Calculated properties

* zinc aluminate spinel: r2SCANh elastic constant C33 313 GPa, elastic constant C44 153 GPa, elastic constant C66 153 GPa [lab value: C44 = 139 GPa (spinel, single crystal, 298 K, Brillouin scattering)]